Calculated properties

crystal; symmetry; method; result
CaZn₂Ga₃; Immm; r2SCAN; "Drude plasma frequency 5.37 eV; rms electron group velocity at EF 8.16 ×10⁵ m/s; figure of merit ρ0λ 14.9 ×10⁻¹⁶ Ω m²; ωp,min 3.95 eV; highest plasma frequency ωp in any direction 6.53 eV; resistivity scaling figure of merit ρλ for the best axis 10.5 ×10⁻¹⁶ Ω m²"
SrAg₄Ga; Cmmm; r2SCAN; "Drude plasma frequency 6.26 eV; rms electron group velocity at EF 9.64 ×10⁵ m/s; figure of merit ρ0λ 12.9 ×10⁻¹⁶ Ω m²; ωp,min 4.83 eV; highest plasma frequency ωp in any direction 7.10 eV; resistivity scaling figure of merit ρλ for the best axis 10.3 ×10⁻¹⁶ Ω m²"
Y₃NbN₄; Cmmm; r2SCAN; "Drude plasma frequency 4.60 eV; rms electron group velocity at EF 6.70 ×10⁵ m/s; figure of merit ρ0λ 16.4 ×10⁻¹⁶ Ω m²; ωp,min 4.23 eV; highest plasma frequency ωp in any direction 4.93 eV; resistivity scaling figure of merit ρλ for the best axis 14.7 ×10⁻¹⁶ Ω m²"
Ta₄GaC₂S; P-6m2; r2SCAN; "Drude plasma frequency 4.92 eV; rms electron group velocity at EF 6.58 ×10⁵ m/s; figure of merit ρ0λ 14.2 ×10⁻¹⁶ Ω m²; ωp,min 2.17 eV; highest plasma frequency ωp in any direction 5.82 eV; resistivity scaling figure of merit ρλ for the best axis 10.3 ×10⁻¹⁶ Ω m²"
NiPtZn2; P4/mmm; r2SCAN; "Drude plasma frequency 6.70 eV; rms electron group velocity at EF 8.77 ×10⁵ m/s; figure of merit ρ0λ 10.3 ×10⁻¹⁶ Ω m²; ωp,min 5.90 eV; highest plasma frequency ωp in any direction 8.07 eV; resistivity scaling figure of merit ρλ for the best axis 7.34 ×10⁻¹⁶ Ω m²"
U2As; P21/m; r2SCAN; "Drude plasma frequency 2.08 eV; rms electron group velocity at EF 1.87 ×10⁵ m/s; figure of merit ρ0λ 23.3 ×10⁻¹⁶ Ω m²; ωp,min 1.50 eV; highest plasma frequency ωp in any direction 2.35 eV; resistivity scaling figure of merit ρλ for the best axis 17.5 ×10⁻¹⁶ Ω m²"
Ni₈SiAs₂; C2/m; r2SCAN; "Drude plasma frequency 3.42 eV; rms electron group velocity at EF 3.01 ×10⁵ m/s; figure of merit ρ0λ 13.7 ×10⁻¹⁶ Ω m²; ωp,min 2.67 eV; highest plasma frequency ωp in any direction 3.75 eV; resistivity scaling figure of merit ρλ for the best axis 11.1 ×10⁻¹⁶ Ω m²"
MnRhCuSn; F-43m; r2SCAN; "Drude plasma frequency 6.28 eV; rms electron group velocity at EF 7.28 ×10⁵ m/s; figure of merit ρ0λ 9.47 ×10⁻¹⁶ Ω m²; degree of spin polarization of the current 41 %"
CoGe; P6₃/mmc; r2SCAN; "Drude plasma frequency 5.74 eV; rms electron group velocity at EF 5.60 ×10⁵ m/s; figure of merit ρ0λ 8.68 ×10⁻¹⁶ Ω m²; ωp,min 4.46 eV; highest plasma frequency ωp in any direction 6.29 eV; resistivity scaling figure of merit ρλ for the best axis 7.40 ×10⁻¹⁶ Ω m²"
Ti5Al; Cmmm; r2SCAN; "Drude plasma frequency 2.12 eV; rms electron group velocity at EF 1.97 ×10⁵ m/s; figure of merit ρ0λ 22.5 ×10⁻¹⁶ Ω m²; ωp,min 1.77 eV; highest plasma frequency ωp in any direction 2.29 eV; resistivity scaling figure of merit ρλ for the best axis 18.7 ×10⁻¹⁶ Ω m²"
ScZn₁₁Al; C2/m; r2SCAN; "Drude plasma frequency 5.54 eV; rms electron group velocity at EF 8.85 ×10⁵ m/s; figure of merit ρ0λ 15.1 ×10⁻¹⁶ Ω m²; ωp,min 5.01 eV; highest plasma frequency ωp in any direction 6.39 eV; resistivity scaling figure of merit ρλ for the best axis 11.6 ×10⁻¹⁶ Ω m²"
Lu3CdN; Pm-3m; r2SCAN; "Drude plasma frequency 0.58 eV; rms electron group velocity at EF 1.48 ×10⁵ m/s; figure of merit ρ0λ 241 ×10⁻¹⁶ Ω m²"
Nb₈Au; I4/mmm; r2SCAN; "Drude plasma frequency 4.68 eV; rms electron group velocity at EF 4.37 ×10⁵ m/s; figure of merit ρ0λ 10.3 ×10⁻¹⁶ Ω m²; ωp,min 4.25 eV; highest plasma frequency ωp in any direction 5.43 eV; resistivity scaling figure of merit ρλ for the best axis 7.69 ×10⁻¹⁶ Ω m²"
Sc₂CrGaC; P4/mmm; r2SCAN; "Drude plasma frequency 3.32 eV; rms electron group velocity at EF 3.91 ×10⁵ m/s; figure of merit ρ0λ 18.6 ×10⁻¹⁶ Ω m²; ωp,min 3.00 eV; highest plasma frequency ωp in any direction 3.47 eV; resistivity scaling figure of merit ρλ for the best axis 18.1 ×10⁻¹⁶ Ω m²"
Hf2S3; Cc; r2SCAN; "Drude plasma frequency 3.16 eV; rms electron group velocity at EF 4.31 ×10⁵ m/s; figure of merit ρ0λ 21.7 ×10⁻¹⁶ Ω m²; ωp,min 1.20 eV; highest plasma frequency ωp in any direction 3.83 eV; resistivity scaling figure of merit ρλ for the best axis 15.3 ×10⁻¹⁶ Ω m²"
La₈RuIn₃; P6₃mc; r2SCAN; "Drude plasma frequency 1.43 eV; rms electron group velocity at EF 2.20 ×10⁵ m/s; figure of merit ρ0λ 54.7 ×10⁻¹⁶ Ω m²; ωp,min 1.33 eV; highest plasma frequency ωp in any direction 1.61 eV; resistivity scaling figure of merit ρλ for the best axis 40.1 ×10⁻¹⁶ Ω m²"